compound  space group  method  result
NaFe(SO$_{4}$)F·2H$_{2}$O  P2$_{1}$/m  r2SCAN+U  field gradient Vzz (Na) -0.92 ×10²¹ V/m²; field gradient's asymmetry (Na) 0.33; quadrupole coupling size (Na) 2.31 MHz; highest NQR line (Na) 1.18 MHz; field gradient Vzz (Fe) 19.2 ×10²¹ V/m²; field gradient's asymmetry (Fe) 0.12
CoPtSb$_{6}$  C2/m  r2SCAN+rVV10  field gradient Vzz (Co) -1.58 ×10²¹ V/m²; field gradient's asymmetry (Co) 0.51; quadrupole coupling size (Co) 16.0 MHz; highest NQR line (Co) 3.34 MHz
BaPd2GaAl2  Cmcm  r2SCAN  field gradient Vzz (Al) -2.63 ×10²¹ V/m²; field gradient's asymmetry (Al) 0.91; quadrupole coupling size (Al) 9.33 MHz; highest NQR line (Al) 2.51 MHz
LaPdIn$_{2}$  Cmcm  r2SCAN  field gradient Vzz (La) 8.54 ×10²¹ V/m²; field gradient's asymmetry (La) 0.18; quadrupole coupling size (La) 42.6 MHz; highest NQR line (La) 9.09 MHz; field gradient Vzz (In) 8.01 ×10²¹ V/m²; field gradient's asymmetry (In) 0.18
KTlFe$_{2}$I$_{8}$  C2/m  r2SCAN+U+rVV10  field gradient Vzz (K) 0.51 ×10²¹ V/m²; field gradient's asymmetry (K) 0.45; quadrupole coupling size (K) 0.744 MHz; highest NQR line (K) 0.384 MHz; field gradient Vzz (Tl) 12.8 ×10²¹ V/m²; field gradient's asymmetry (Tl) 0.52
MnBaRb2I6  R-3, #148  r2SCAN+U+rVV10  field gradient Vzz (Rb) 1.92 ×10²¹ V/m²; field gradient's asymmetry (Rb) 0.00; quadrupole coupling size (Rb) 6.20 MHz; highest NQR line (Rb) 3.10 MHz; field gradient Vzz (Ba) 3.80 ×10²¹ V/m²; field gradient's asymmetry (Ba) 0.00
BaAg$_{2}$SnS$_{4}$  I222  r2SCAN  field gradient Vzz (Ag) -15.4 ×10²¹ V/m²; field gradient's asymmetry (Ag) 0.46; field gradient Vzz (Ba) -2.95 ×10²¹ V/m²; field gradient's asymmetry (Ba) 0.74; quadrupole coupling size (Ba) 16.9 MHz; highest NQR line (Ba) 9.16 MHz
NbAu  P4/mmm  r2SCAN  field gradient Vzz (Nb) 4.90 ×10²¹ V/m²; field gradient's asymmetry (Nb) 0.00; quadrupole coupling size (Nb) 37.9 MHz; highest NQR line (Nb) 6.31 MHz
CaZn$_{2}$WN$_{4}$  Pmn2$_{1}$  r2SCAN  field gradient Vzz (Ca) -3.22 ×10²¹ V/m²; field gradient's asymmetry (Ca) 0.41; quadrupole coupling size (Ca) 3.18 MHz; highest NQR line (Ca) 0.669 MHz; field gradient Vzz (Zn) 1.86 ×10²¹ V/m²; field gradient's asymmetry (Zn) 0.22
Ag$_{2}$FeTeO$_{6}$  P2$_{1}$/c  r2SCAN+U  field gradient Vzz (Ag) 2.18 ×10²¹ V/m²; field gradient's asymmetry (Ag) 0.36; field gradient Vzz (Fe) -4.87 ×10²¹ V/m²; field gradient's asymmetry (Fe) 0.06; field gradient Vzz (Te) -3.43 ×10²¹ V/m²; field gradient's asymmetry (Te) 0.19
Sc$_{2}$GaGe  Amm2  r2SCAN  field gradient Vzz (Ga) -4.82 ×10²¹ V/m²; field gradient's asymmetry (Ga) 0.78; quadrupole coupling size (Ga) 19.9 MHz; highest NQR line (Ga) 10.9 MHz; field gradient Vzz (Ge) -5.01 ×10²¹ V/m²; field gradient's asymmetry (Ge) 0.04
Sr2Ir3  Cmce  r2SCAN  field gradient Vzz (Sr) -6.39 ×10²¹ V/m²; field gradient's asymmetry (Sr) 0.30; quadrupole coupling size (Sr) 47.1 MHz; highest NQR line (Sr) 7.79 MHz